DFT results

HfSiO4 (I41/amd), N on O's site next to Si on Hf's site, charge -2, spin 1/2, about C1 symmetry, nucleus: O with 2 Si at 1.65 to 1.79 Å and 1 Hf at 2.22 Å, 1.79 Å from the atom with the most spin
functional: r²SCAN on HSE06 geometries
remark: in a test radical the isotropic part was over 25% off the all-electron value
isotropic ¹⁷O hyperfine coupling a: -20.6 MHz
axial ¹⁷O hyperfine coupling b (A∥ = a + 2b): -6.25 MHz

C-type Y2O3, Ge-vacancy pair (Ge_Y–V_Y), most favourable atomic arrangement for each defect charge
functional: HSE06
remark: not checked against measurements
lowest principal value of the elastic dipole (positive if it expands the crystal) (charge -2, Fermi level at the valence band top): -7.1 eV
middle principal value of the elastic dipole (positive if it expands the crystal) (charge -2, Fermi level at the valence band top): 4.8 eV
highest principal value of the elastic dipole (positive if it expands the crystal) (charge -2, Fermi level at the valence band top): 17.1 eV

wurtzite GaN (P63mc), Ca on Ga's site next to Cd on Ga's site, charge -1, spin 1/2, about Cs symmetry, nucleus: N with 4 Ga at 1.93 to 1.96 Å, 2.91 Å from the atom with the most spin, mean of 2 alike
functional: DD-PBE0 on HSE06 geometries
isotropic ¹⁴N hyperfine coupling a: 2.32 MHz
axial ¹⁴N hyperfine coupling b (A∥ = a + 2b): 2.25 MHz
quadrupole coupling eQVzz/h of ¹⁴N: 0.30 MHz
net spin on the atom (in its Voronoi cell): 0.038 electrons

SiMe3(NMe2) adsorbed on AlN(10-10), with one OH on each top Al and one H on each top N, molecular adsorbate, areal density 1.08 nm⁻²
functional: ωB97M-V//r²SCAN+rVV10
remark: not checked against measurements; the surface is metastable, as it has a lower form
adsorption energy (negative if bound): -0.76 eV

non-crystalline In–Ga–Zn oxide with [In]:[Ga]:[Zn] = 2:1:1, O atom (bonded to 2 In and 1 Ga; 2.62 Å from the defect) at an O vacancy with one H 2.3 Å away (charge -1; as H on metal; the missing O was bonded to 1 In and 2 Ga; the metals nearest to the vacant site are Ga at 1.7 Å, In at 1.7 Å, Ga at 2.2 Å, Zn at 3.2 Å and In at 3.2 Å)
functional: LAK on r²SCAN geometries
remark: such values missed their lab check; a learned potential made the glass; it may ionize in a larger cell; metals trap two of the electrons, and in HSE06 such forms are almost never as stable as charge +1
quadrupole coupling C_Q of ¹⁷O: 5.02 MHz

non-crystalline In–Ga–Zn oxide with [In]:[Ga]:[Zn] = 1:3:2, O atom (bonded to 1 In, 2 Ga and 1 Zn; to 1 In, 1 Ga and 1 Zn without the defect; 3.60 Å from the defect) at an O vacancy holding one H (charge +1; as H on metal; the missing O was bonded to 2 Ga and 2 Zn; nearest metals Zn at 1.7 Å, Ga at 1.9 Å, Ga at 2.3 Å, Zn at 2.4 Å and Ga at 3.4 Å)
functional: r2SCAN
remark: such values missed their lab check; a learned potential made the glass
quadrupole coupling C_Q of ¹⁷O: -2.91 MHz
field-gradient asymmetry η: 0.52

amorphous-phase GeSe, reaction Ge-Se + HCl → Ge-Cl + H-Se of one molecule with one Ge-Se bond, attack on the Ge of an GeSe2 unit at one 2.55 Å bond chosen for a low saddle point, leaving Se shared by 2 Ge with a bridging angle of 107°
functional: PBE0-D3(BJ) on r²SCAN+rVV10 geometries
remark: a learned potential made the glass
theoretical gap of the cell at Γ (before the molecule comes): 1.92 eV
theoretical gap of the cell at Γ (with the molecule beside it, before it reacts): 1.85 eV

non-crystalline In–Ga–Zn oxide with [In]:[Ga]:[Zn] = 2:3:1, Zn atom (neighbours O at 1.85, 1.89, 2.07 and 2.13 Å; nearest metal Zn at 2.75 Å), no defects, quench #8
functional: r2SCAN
remark: not checked against measurements; a learned potential made the glass
initial-state Zn 1s binding-energy shift (relative to its element's mean in the defect-free film): 0.30 eV

SiO2 (amorphous, ordinary density, from bond switching), reaction Si-O + HCl → Si-Cl + H-O of one molecule with one Si-O bond, attack on the Si of an SiO4 unit at one 1.64 Å bond chosen for a low saddle point, leaving O shared by 2 Si with a bridging angle of 113°
functional: PBE0-D3(BJ) on r²SCAN+rVV10 geometries
remark: the glass is a bond-switching model
theoretical gap of the cell at Γ (before the molecule comes): 8.31 eV
theoretical gap of the cell at Γ (with the molecule beside it, before it reacts): 7.82 eV
theoretical gap of the cell at Γ (at the transition state): 6.91 eV
theoretical gap of the cell at Γ (in the product): 8.17 eV

Zn at the Σ27 (115) symmetric tilt grain boundary (tilt axis [1-10]) in fcc Cu, Cu substitutional site, 2.6 Å off the boundary plane, 1 solute/1.00 nm²
functional: r2SCAN
remark: this method missed its lab check
segregation energy from a substitutional site in bulk Cu (negative if bound): -0.01 eV

interfacial As-vacancy–2H complex at the Al2O3/In0.5Ga0.5As(001) interface with As termination, 1.1 Å into the In0.5Ga0.5As from its upper (001) interface with Al2O3, arsenic-terminated (interface 1)
functional: r2SCAN
remark: one site in one model; shallow levels aren't counted
stable charge across the gap of In0.5Ga0.5As: 1 e

intermetallic Ni2Al3 (P-3m1), Ga incorporated on the Ni sublattice
functional: PBEsol on r²SCAN geometries
remark: not checked against measurements
solution energy (against bulk Ga and bulk Ni): 1.55 eV

F-terminated Si0.5Ge0.5(100)-(2×1) with one F per dimer atom, etch step (*Ge)(*Si)(*SiF)GeF + H(g) → (*Ge)(*Si)GeHF + *SiF• (H• breaking the Ge-Si dimer bond, from the Ge side), at a site with one Ge that starts bonded to F at 1.75, Si at 2.40, Si at 2.47 and Ge at 2.44 Å, whose 2.47 Å bond breaks, 1.22 nm² cell
functional: r²SCAN+rVV10
remark: its k-points omit Γ, so the gap may be too wide; one random arrangement of the alloy
highest occupied level of the slab (before the step, relative to vacuum): -7.05 eV
lowest unoccupied level of the slab (before the step, relative to vacuum): -5.64 eV

CCHC on Rh(111) with 6.0 preadsorbed N atoms per nm², supercell area of 1.01 nm²
functional: optB88-vdW//rev-vdW-DF2
remark: the same calculation in rev-vdW-DF2 missed its lab check on clean surfaces; the layer has a lower arrangement that the search missed
formation energy (against CH4(g) and H2(g)): 4.89 eV
change in adsorption energy from the clean surface (positive if weaker): 0.89 eV

magnesium oxide (MgO), Ag incorporated on the Mg sublattice, charge +2, spin 1/2, about D4h symmetry, nucleus: O with 5 Mg at 2.11 to 2.13 Å and 1 Ag at 2.17 Å, 2.17 Å from the atom with the most spin, mean of 2 alike
functional: HSE06
principal ¹⁷O hyperfine value (smallest in size): -12.6 MHz
principal ¹⁷O hyperfine value (middle in size): -12.6 MHz
principal ¹⁷O hyperfine value (largest in size): -136 MHz
core-polarization part of the isotropic ¹⁷O hyperfine coupling: 34.6 MHz

bare InAs(111)B surface in its (2×2) phase, reaction In(CH3)3(g) → In(CH3)2* + CH3* (dissociative adsorption) at two atoms of one trimer (bare As and bare As), 1.92 nm² supercell
functional: transition-state theory on rev-vdW-DF2//r²SCAN+rVV10
remark: r2SCAN+rVV10 missed its lab check on barriers
log10 of the rate of crossing the barrier in s⁻¹ (from the gas at 1 Torr, per free site, 400 °C): -4.0
log10 of the rate of crossing the barrier in s⁻¹ (from the gas at 1 Torr, per free site, 550 °C): -3.2
log10 of the rate of crossing the barrier in s⁻¹ (from the gas at 1 Torr, per free site, 700 °C): -2.6
log10 of the rate constant of crossing the barrier in s⁻¹ (from the adsorbed state, 400 °C): 4.7
log10 of the rate constant of crossing the barrier in s⁻¹ (from the adsorbed state, 550 °C): 6.1
log10 of the rate constant of crossing the barrier in s⁻¹ (from the adsorbed state, 700 °C): 7.1

unsaturated Si bond (backing atoms Ge, Ge, O) in the vicinity of the boundary between HfO2/SiO2 and Si0.75Ge0.25(001) constrained to the Si in-plane lattice parameter, 0.4 Å into the Si0.75Ge0.25 from interface 4, the lower (001) face of Si0.75Ge0.25 against SiO2, total charge 0, reaction: Si• + HF → Si-F + H
functional: LC-ωPBE + transition-state theory with a kT/h prefactor
remark: one path at one site in one model; the released atom ends up bonded, not free; an end point may not be fully relaxed; more than one step, with one saddle converged; not checked against measurements
log10 of the zero-point-corrected reverse rate per second (at 125 °C): -21.2
log10 of the zero-point-corrected reverse rate per second (at 400 °C): -7.0

additional S atom in a-Ta36Si14N50, in one cell, at the most stable site, with nearby atoms Si 2.13, Ta 2.48, Ta 2.64, Ta 2.67 Å away, without zero-point energy
functional: PBEsol on rescaled r²SCAN geometries
remark: not checked against measurements; a most stable site has a host atom moved to another place, and a lower one may have been missed; a learned potential made the glass
solution energy at the most stable site (per atom, from triplet S2 gas): -1.88 eV

HCO on Ir(211) with 12.8 preadsorbed F atoms per nm², supercell area of 1.09 nm²
functional: r²SCAN+rVV10//rev-vdW-DF2
remark: the same calculation in rev-vdW-DF2 missed its lab check on clean surfaces; the layer rearranges into a higher form than its reference, and a lower one may exist
formation energy (against CH4(g), H2O(g) and H2(g)): 1.64 eV
change in adsorption energy from the clean surface (positive if weaker): 0.93 eV

corundum (Al2O3), Ca-H pair (Ca_Al–H_i), charge +1, spin 1/2, about C1 symmetry, nucleus: O with 3 Al at 1.85 to 1.94 Å, 1 Ca at 2.08 Å and 1 O at 2.10 Å, 2.1 Å from the atom with the most spin
functional: DD-PBE0 on HSE06 geometries
isotropic ¹⁷O hyperfine coupling a: -86.6 MHz
axial ¹⁷O hyperfine coupling b (A∥ = a + 2b): -63.6 MHz
quadrupole coupling eQVzz/h of ¹⁷O: -5.63 MHz
net spin on the atom (in its Voronoi cell): 0.373 electrons

[Sn(C2O4)(OH)3(H2O)]− in water, distorted octahedral, singlet, ligand bound by 2 carboxyl O; ligand, in any protonation state: oxalate
functional: ωB97M-V/SMD//B3LYP-D4 with no outer waters
intrinsic atomic orbital charge on Sn: 1.97 e
intrinsic atomic orbital charge on the oxalate ligand: -1.43 e
mean intrinsic atomic orbital charge per hydroxide ligand: -0.57 e
intrinsic atomic orbital charge on the water ligand: 0.17 e
intrinsic atomic orbital charge on the most positive H: 0.439 e

hafnium oxide (HfO2) (Pca2_1), Ti-H pair (Ti_Hf–H_i), charge -3, spin 1, about C1 symmetry, nucleus: Hf with 7 O at 2.04 to 2.28 Å, 3.51 Å from the atom with the most spin
functional: PBEsol on HSE06 geometries
remark: hardly checked against measurements for such a metal; the electron may be partly the host's own; the isotropic part lacks core polarization
isotropic ¹⁷⁷Hf hyperfine coupling a: 2.12 MHz
axial ¹⁷⁷Hf hyperfine coupling b (A∥ = a + 2b): 0.15 MHz

hafnium carbide (HfC) (Fm-3m), vacancy-assisted Rh migration, substitutional on the C site, paired with V_C
functional: PBEsol on r²SCAN geometries
remark: not checked against measurements
solute-vacancy binding energy (positive if they attract): 0.33 eV

non-crystalline In–Ga–Zn oxide with [In]:[Ga]:[Zn] = 5:1:6, O atom (bonded to 2 In and 1 Zn; 1.52 Å from the defect) at interstitial H (charge +1; as a hydroxyl; nearest metals Zn at 2.2 Å, In at 2.5 Å, Zn at 2.5 Å, In at 2.5 Å and In at 2.6 Å)
functional: HSE06 on r²SCAN geometries
remark: such values missed their lab check; a learned potential made the glass
quadrupole coupling C_Q of ¹⁷O: 4.18 MHz

rhombohedral Bi2Se3 (R-3m), interstitial Mg, in the growth that favours it most, with chemical potentials relative to the elements of -2.21 eV for Mg
functional: r²SCAN+rVV10 with HSE06 band edges + a hydrogenic model with r²SCAN's band mass
remark: a lower state may be missing; not checked against measurements
formation energy with Fermi level at valence band top (charge +1): 0.16 eV
formation energy with Fermi level at valence band top (charge 0): 0.97 eV

p(2×2)-reconstructed Si(100) slab (initially adsorbate-free, tilted dimers) with HBr added at an areal density of 5.1 nm⁻², recoil ejection of SiHBr from the surface, T = 0 K, supercell area 1.18 nm², one trajectory following a 10.37 eV outward normal recoil of the whole SiHBr species, with its Si atom 2.12 Å deeper than the topmost atom and 2 Si–Si bonds to the surface
functional: r²SCAN molecular dynamics
magnetic moment within the SiHBr's atomic spheres (at 121.1 fs): 0.09 μB
magnetic moment within the SiHBr's atomic spheres (at 147.5 fs): 0.00 μB

HfZrO4 (Pc), Mg on Hf's site next to W on Hf's site, polar orthorhombic phase, Hf and Zr in alternate (001) planes, charge -2, spin 1, about C1 symmetry, nucleus: Zr with 7 O at 2.03 to 2.26 Å, 3.4 Å from the atom with the most spin
functional: HSE06
net spin on the atom (in its Voronoi cell): 0.006 electrons
net s spin on the atom (in its PAW sphere): 0.003 electrons
net d spin on the atom (in its PAW sphere): 0.004 electrons

a Ga vacancy near the interface of Al2SiO5 on GaN(0001), 6.1 Å into the GaN from interface 1, the Ga face, (0001), of GaN against Al2SiO5, at a site bonded to 4 N
functional: HISS
remark: one site in one model; a broken-symmetry spin state; the same calculation in HSE06 missed its lab check
effective correlation energy U (charge 0): 0.53 eV

amorphous-phase Hf2Si2O5N2, reaction Hf-O + NH3 → Hf-NH2 + H-O of one molecule with one Hf-O bond, for the bond with the lowest-energy transition state found
functional: r²SCAN+rVV10
remark: barely checked against measurements; a learned potential made the glass; probably about 0.2 eV too low, to judge by coupled cluster on molecules; the search is unsure in glasses with a metal; includes the molecule's move from another atom, where it may react more easily
activation barrier (from the molecule's lowest state beside the bond): 0.31 eV

hexagonal La2O3 (P-3m1), Hf-N pair (Hf_La–N_O), charge -2, at a 4-fold site of O, C1 but nearly Cs symmetry, atom: the defect's N, with 1 Hf, 3 La and 1 O as neighbours
functional: r2SCAN
single-atom (Einstein) wavenumber (stiffest axis, with all other atoms held): 645 cm-1
single-atom (Einstein) wavenumber (middle axis, with all other atoms held): 401 cm-1
single-atom (Einstein) wavenumber (softest axis, with all other atoms held): 314 cm-1

reaction Al(CH3)2(Cp)* → Al(CH3)2* + (Cp)* on Al-terminated D023-ZrAl3(110)
functional: rev-vdW-DF2
remark: this method missed its lab check; the barrier may be far too high, as the path may not begin at the reactant's lowest pose
activation barrier from the adsorbed reactant: 0.41 eV
energy of the transition state relative to the gas-phase reactant: -1.03 eV

O vacancy near the interface of SiO2 on relaxed Si0.5Ge0.5(001), 0.0 Å deep in the a-SiO2 layer measured from interface 1, bonded to 2 Si
functional: TASK
remark: one site in one model; one charge is only metastable; the same calculation in HSE06 missed its lab check
transition level above valence band of Si0.5Ge0.5 (0/-1): 3.55 eV
transition level above valence band of Si0.5Ge0.5 (0/-2): 2.40 eV
transition level above valence band of Si0.5Ge0.5 (-1/-2): 1.25 eV